{"formula": "SnSSe", "case": "sheet, two layers, turned 180°, Se over S", "xc": "PBEsol+D3", "remark": "doubtful", "EA [eV]": 5.7}